Formula & Space group & Functional & Result \\
\hline
Co2O(PO4) & C2/c & r2SCAN+U & stiffness coefficient c46 -6.9 GPa \\
Ca2Au3In6 & P-62m & r2SCAN & stiffness coefficient c11 96.5 GPa; stiffness coefficient c12 51.0 GPa; stiffness coefficient c13 45.6 GPa; stiffness coefficient c33 83.5 GPa; stiffness coefficient c44 14.8 GPa \\
Ba2Pd3In & R-3m & r2SCAN & stiffness coefficient c11 90.7 GPa; stiffness coefficient c12 36.4 GPa; stiffness coefficient c13 53.2 GPa; stiffness coefficient c33 115 GPa; stiffness coefficient c44 8.9 GPa; stiffness coefficient c14 2.1 GPa \\
MgAuZn & P-62m & r2SCAN & stiffness coefficient c11 118 GPa; stiffness coefficient c12 71.7 GPa; stiffness coefficient c13 83.9 GPa; stiffness coefficient c33 97.5 GPa; stiffness coefficient c44 36.8 GPa \\
CdZnSi2P4 & I-4 & r2SCAN & stiffness coefficient c11 136 GPa; stiffness coefficient c12 60.3 GPa; stiffness coefficient c13 67.3 GPa; stiffness coefficient c33 128 GPa; stiffness coefficient c44 66.0 GPa; stiffness coefficient c66 63.2 GPa \\
Ta6Nb2Au & C2/m & r2SCAN & stiffness coefficient c44 53.6 GPa; stiffness coefficient c55 49.5 GPa; stiffness coefficient c66 61.3 GPa; stiffness coefficient c15 0.8 GPa; stiffness coefficient c25 -13.1 GPa; stiffness coefficient c35 6.5 GPa \\
AgAl5 & P-3m1 & r2SCAN & stiffness coefficient c11 139 GPa; stiffness coefficient c12 73.7 GPa; stiffness coefficient c13 69.7 GPa; stiffness coefficient c33 165 GPa; stiffness coefficient c44 23.4 GPa; stiffness coefficient c14 -5.8 GPa \\
ZrNiRhIr & Pmmm & r2SCAN & stiffness coefficient c44 146 GPa; stiffness coefficient c55 140 GPa; stiffness coefficient c66 131 GPa \\